Computed values

We ran r²SCAN on ZrRhAuZn [I$\bar{4}$m2] and found that its real part of the relative permittivity at 633 nm is 7.1 and its imaginary part of the relative permittivity at 633 nm is 28. We ran r²SCAN on Pd$_{4}$Bi$_{3}$ [I4/mmm] and found that its real part of the relative permittivity at 633 nm is -12 and its imaginary part of the relative permittivity at 633 nm is 21. When CaHf$_{3}$Zr$_{2}$N$_{6}$ [C2/m] is calculated with r²SCAN, the real part of the relative permittivity at 633 nm is -10 and the imaginary part of the relative permittivity at 633 nm is 5.4. We ran r2SCAN+rVV10 on Ba$_{3}$Al$_{2}$Sb$_{4}$ [C2/m] and found that its real part of the relative permittivity at 633 nm is 14 and its imaginary part of the relative permittivity at 633 nm is 8.8.